{"compound": "UGeMoO6", "space_group": "P42nm", "method": "r²SCAN+U", "hole mass (in the ab plane) [m_e]": 15, "hole mass (along c) [m_e]": 4.0}
{"compound": "sodium silver indium fluoride Na2AgInF6", "space_group": "R3", "method": "r2SCAN", "distance to the next valence band [eV]": 0.00}
{"compound": "Dy-Ir-In compound DyIrIn", "space_group": "P-62m", "method": "r2SCAN", "states at the Fermi level [per eV per atom]": 0.60}
{"compound": "Ru-Ir-Ga compound RuIr2Ga3", "space_group": "Cmmm", "method": "r2SCAN", "bulk modulus [GPa]": 243}